With PBEsol+DMFT, we obtain for NiS2 in Pnnm a largest lasting moment of a d shell in the paramagnet of 0.437 μB, a largest instantaneous moment of a d shell of 1.123 μB and a mass enhancement of the quasiparticles of 1.822.

Calculations on beta-MoGe2 in I4/mmm (-3.6% uniaxial strain along [100]) with PBEsol+DMFT yield a largest lasting moment of a d shell in the paramagnet of 0.088 μB, a largest instantaneous moment of a d shell of 1.710 μB and a mass enhancement of the quasiparticles of 1.078.

With PBEsol+DMFT, we obtain for tetragonal Cr5S4 in I4/m (remark: not the ground state) a largest lasting moment of a d shell in the paramagnet of 4.051 μB and a largest instantaneous moment of a d shell of 4.176 μB.

Calculations on tetragonal La2Mn2O3Te2 in I4/mmm with PBEsol+DMFT yield a largest lasting moment of a d shell in the paramagnet of 4.771 μB and a largest instantaneous moment of a d shell of 4.795 μB.

Calculations on tetragonal VCo2Zn in P4/mmm (+4.5% shear strain between [110] and [001]) with PBEsol+DMFT yield a largest lasting moment of a d shell in the paramagnet of 0.305 μB, a largest instantaneous moment of a d shell of 1.843 μB and a mass enhancement of the quasiparticles of 1.520.

Calculations on CoNi3F4Br4 in Cm with PBEsol+DMFT (remark: not the ground state) yield a largest lasting moment of a d shell in the paramagnet of 2.913 μB and a largest instantaneous moment of a d shell of 2.928 μB.

With PBEsol+DMFT, we obtain for CsCl-type ruthenium aluminide a largest lasting moment of a d shell in the paramagnet of 0.123 μB, a largest instantaneous moment of a d shell of 1.409 μB and a mass enhancement of the quasiparticles of 1.201.

With PBEsol+DMFT, we obtain for tetragonal LaNi2P2 in I4/mmm (+2% biaxial strain in the (001) plane, other dimensions held) a largest lasting moment of a d shell in the paramagnet of 0.039 μB, a largest instantaneous moment of a d shell of 0.987 μB and a mass enhancement of the quasiparticles of 1.192.

With PBEsol+DMFT, we obtain for NbPt2Ge3 in Pm a largest lasting moment of a d shell in the paramagnet of 0.081 μB, a largest instantaneous moment of a d shell of 1.737 μB and a mass enhancement of the quasiparticles of 1.052.

With PBEsol+DMFT, we obtain for cubic GaVO4 (gallium vanadate) in Fd-3m a largest lasting moment of a d shell in the paramagnet of 0.000 μB and a largest instantaneous moment of a d shell of 1.474 μB.

With PBEsol+DMFT, we obtain for orthorhombic MoAsP in Pmn21 a largest lasting moment of a d shell in the paramagnet of 0.000 μB and a largest instantaneous moment of a d shell of 1.734 μB.

Calculations on tetragonal Co2ZrGe2 in I4/mmm (+0.8% biaxial strain in the (110) plane) with PBEsol+DMFT yield a largest lasting moment of a d shell in the paramagnet of 0.191 μB, a largest instantaneous moment of a d shell of 1.397 μB and a mass enhancement of the quasiparticles of 1.315.

Calculations on monoclinic PtPdSe4 in P21/c with PBEsol+DMFT yield a largest lasting moment of a d shell in the paramagnet of 0.000 μB and a largest instantaneous moment of a d shell of 0.811 μB.

With PBEsol+DMFT, we obtain for L10 MnPd in P4/mmm a largest lasting moment of a d shell in the paramagnet of 3.968 μB and a largest instantaneous moment of a d shell of 4.051 μB.

With PBEsol+DMFT, we obtain for cubic Rh3Ga in Pm-3m a largest lasting moment of a d shell in the paramagnet of 0.111 μB, a largest instantaneous moment of a d shell of 1.253 μB and a mass enhancement of the quasiparticles of 1.193.

With PBEsol+DMFT, we obtain for orthorhombic ScCo2In in Cmmm a largest lasting moment of a d shell in the paramagnet of 0.119 μB, a largest instantaneous moment of a d shell of 1.397 μB and a mass enhancement of the quasiparticles of 1.360.